crystal  symmetry  system  functional  remark  result  experiment
trigonal Na3Ti8N12  P-3m1, No. 164  (20-21) surface  DFT (r2SCAN)  -  surface energy 1.14 J/m2  -
Na2Zn11S12  P-3m1  -  r²SCAN+rVV10  -  calculated band gap 2.50 eV  -
cubic CmGa15As16  I-43m, No. 217  -  DFT (r2SCAN)  -  density 5.50 g/cm³; energy above competing phases 74 meV/atom; cohesive energy 3.34 eV/atom  -
orthorhombic Ba2IrO5  Pnma, No. 62  -  DFT (r2SCAN)  -  bulk modulus 90 GPa  -
rhombohedral KIn3Ta3WO12  R-3m, No. 166  -  r²SCAN, harmonic  -  lowest optical phonon at Γ (negative if imaginary) by r2SCAN -37 cm⁻¹; highest phonon at Γ without the LO shift by r2SCAN 883 cm⁻¹; lowest phonon among the waves that double the cell (negative if imaginary) by r2SCAN 9 cm⁻¹; most imaginary phonon (negative, or 0 if there is none) by r2SCAN -37 cm⁻¹; top of the phonon spectrum by r2SCAN 883 cm⁻¹  -
K2NiWO2(PO4)2  P41212  -  r²SCAN+U  -  volume 14.1 Å³/atom  -
orthorhombic Li2GaAl3O4N2  Pmc2_1, No. 26  -  G0W0 from r²SCAN, before the exciton  -  calculated band gap by G0W0, before the exciton 5.66 eV  -
Li4Sn  P213  -  r²SCAN+rVV10  -  calculated band gap 0.24 eV  -
Li6O2Te  Fd-3m  (331) surface  DFT (r2SCAN)  -  surface energy 0.70 J/m2  -
rhombohedral Li8TaNb7O24  R3, No. 146  -  hybrid DFT (HSE06)  -  calculated band gap with spin-orbit coupling 4.99 eV  -
monoclinic Li2Ta5Ru3Ir3Al2Sn3  C2, No. 5  (31-2) surface  DFT (r2SCAN)  may be polar  surface energy 2.15 J/m2  -
tetragonal VRe2  I4/mmm, No. 139  -  DFT (r2SCAN)  with spin-orbit coupling  energy above competing phases 52 meV/atom  -
NaSr4GaAs2Te3  C2/c  (12-6) surface  r²SCAN+rVV10  -  surface energy 0.43 J/m2  -
orthorhombic HfGeTe4  Cmc2_1, No. 36  -  r²SCAN+D4  -  shear modulus 19 GPa; Young's modulus 46 GPa  -
trigonal Sc2In2Zr2N3  P-3m1, No. 164  NM calculation  DFT (r2SCAN)  -  density 6.48 g/cm³; cohesive energy 5.71 eV/atom; states at Fermi level 0.737 per eV per atom  -
monoclinic Ba11Sb4Te5  Cc, No. 9  -  r²SCAN+rVV10  -  volume 42.4 Å³/atom  -
CrVO4-type TiSiO4  -  -  hybrid DFT (HSE06)  -  calculated band gap 3.44 eV  -
monoclinic Ca3Sc8ThO16  Pm, No. 6  (101) surface  DFT (r2SCAN)  -  surface energy 1.34 J/m2  -
monoclinic Mn2Pt2Cu3  C2/m, No. 12  -  DFT (r2SCAN)  -  shear modulus 60 GPa; Young's modulus 161 GPa  -
rhombohedral Tl2Zr4Te5  R3m, No. 160  (0001) surface  r²SCAN+rVV10  -  work function 2.87 eV  -
orthorhombic MgAl2O4  Imma, No. 74  -  r²SCAN+U  -  density 3.64 g/cm³  MgAl2O4 (spinel, Fd-3m): density 3.55 g/cm³
hexagonal Zr6RuSb2  P-62m, No. 189  -  DFT (r2SCAN)  -  net magnetic moment 0.00 μB/atom  -
Cs3K3Ba4Ta2O12  F222  -  r²SCAN+rVV10  -  density 5.72 g/cm³; energy above competing phases 136 meV/atom; cohesive energy 5.17 eV/atom  -
ordered inverse spinel Mg2TiO4  -  O-site vacancy  the study of a defect (r²SCAN, against HSE06's band edges)  -  defect's formation energy in mid-gap, under the growth that favours it -0.48 eV  -